Calculations on Ca2Fe2Si5O14(OH) (space group P-1) with r2SCAN+U yield a G of 54.1 GPa, a modulus of elasticity of 138 GPa, a Poisson ratio (ν) of 0.27, a mass density of 3.38 g/cm^3, a modulus of hydrostatic compression of 97.9 GPa and a universal anisotropy index A^U of 0.60. In the lab, it shows a density of 3.36 g/cm³ (babingtonite). Calculations on gadolinium cuprate (space group I4/mmm) with r²SCAN yield a G of 68.3 GPa, a modulus of elasticity of 179 GPa, a Poisson ratio (ν) of 0.31, a mass density of 8.22 g/cm^3, a modulus of hydrostatic compression of 154 GPa and a universal anisotropy index A^U of 1.8. Calculations on K2CoSe2 (space group Ibam) with r2SCAN+rVV10 yield a G of 11.2 GPa, a modulus of elasticity of 29.5 GPa, a Poisson ratio (ν) of 0.32, a mass density of 3.48 g/cm^3, a modulus of hydrostatic compression of 27.1 GPa and a universal anisotropy index A^U of 1.2. Calculations on Ba3PN (space group Pmc2_1) with r2SCAN+rVV10 yield a G of 11.1 GPa, a modulus of elasticity of 29.8 GPa, a Poisson ratio (ν) of 0.34, a mass density of 4.92 g/cm^3, a modulus of hydrostatic compression of 26.3 GPa and a universal anisotropy index A^U of 2.6. With r²SCAN, we obtain for Ta6NbRu (space group I4/mmm) a G of 72.7 GPa, a modulus of elasticity of 196 GPa, a Poisson ratio (ν) of 0.35, a mass density of 15.4 g/cm^3, a modulus of hydrostatic compression of 216 GPa and a universal anisotropy index A^U of 0.05. With r²SCAN, we obtain for Be2PH (space group Pm) a G of 59.9 GPa, a modulus of elasticity of 143 GPa, a Poisson ratio (ν) of 0.19, a mass density of 1.88 g/cm^3, a modulus of hydrostatic compression of 73.9 GPa and a universal anisotropy index A^U of 0.62. With r²SCAN, we obtain for Sr5Ag2 (space group C2/c) a G of 6.6 GPa, a modulus of elasticity of 17.7 GPa, a Poisson ratio (ν) of 0.34, a mass density of 3.74 g/cm^3, a modulus of hydrostatic compression of 17.8 GPa and a universal anisotropy index A^U of 2.7. With r²SCAN, we obtain for PtAg5 (space group Cm) a G of 34.6 GPa, a modulus of elasticity of 95.0 GPa, a Poisson ratio (ν) of 0.37, a mass density of 12.1 g/cm^3, a modulus of hydrostatic compression of 124 GPa and a universal anisotropy index A^U of 0.31. With r²SCAN, we obtain for VZn7 (space group Fm-3m) a G of 39.5 GPa, a modulus of elasticity of 103 GPa, a Poisson ratio (ν) of 0.30, a mass density of 7.44 g/cm^3, a modulus of hydrostatic compression of 87.6 GPa and a universal anisotropy index A^U of 1.1. With r²SCAN, we obtain for Ba5Zn4In (space group P4/mmm) a G of 15.8 GPa, a modulus of elasticity of 38.7 GPa, a Poisson ratio (ν) of 0.22, a mass density of 5.07 g/cm^3, a modulus of hydrostatic compression of 23.3 GPa and a universal anisotropy index A^U of 0.25. Calculations on Pd5AgAu6 (space group Cmmm) with r²SCAN yield a G of 39.8 GPa, a modulus of elasticity of 110 GPa, a Poisson ratio (ν) of 0.39, a mass density of 15.4 g/cm^3, a modulus of hydrostatic compression of 162 GPa and a universal anisotropy index A^U of 1.3. Calculations on Fe2Pd6B (space group Fm-3m) with r²SCAN yield a G of 57.3 GPa, a modulus of elasticity of 155 GPa, a Poisson ratio (ν) of 0.35, a mass density of 10.1 g/cm^3, a modulus of hydrostatic compression of 178 GPa and a universal anisotropy index A^U of 0.02. With r2SCAN+rVV10, we obtain for CaLaBi6 (space group P4/mmm) a G of 12.7 GPa, a modulus of elasticity of 35.4 GPa, a Poisson ratio (ν) of 0.39, a mass density of 9.75 g/cm^3, a modulus of hydrostatic compression of 55.1 GPa and a universal anisotropy index A^U of 1.9. With r²SCAN, we obtain for NbCoNiRh (space group Pmmm) a G of 125 GPa, a modulus of elasticity of 319 GPa, a Poisson ratio (ν) of 0.27, a mass density of 10.1 g/cm^3, a modulus of hydrostatic compression of 235 GPa and a universal anisotropy index A^U of 0.44. With r²SCAN, we obtain for Hf4RhIn (space group P4/mmm) a G of 54.2 GPa, a modulus of elasticity of 142 GPa, a Poisson ratio (ν) of 0.31, a mass density of 12.7 g/cm^3, a modulus of hydrostatic compression of 124 GPa and a universal anisotropy index A^U of 1.6. Calculations on HfCoGe2 (space group P4/nmm) with r²SCAN yield a G of 76.3 GPa, a modulus of elasticity of 191 GPa, a Poisson ratio (ν) of 0.25, a mass density of 10.1 g/cm^3, a modulus of hydrostatic compression of 130 GPa and a universal anisotropy index A^U of 0.49.